DFT results

GFN1-xTB (tight binding) predicts that tungsten sulfide (WS$_2$) (P6$_3$/mmc) (ε$_{biax}$ = +3.6% in the (0001) plane) has a lowest Γ-point phonon frequency excluding acoustic modes (imaginary reported as negative) of 22.09 cm^-1.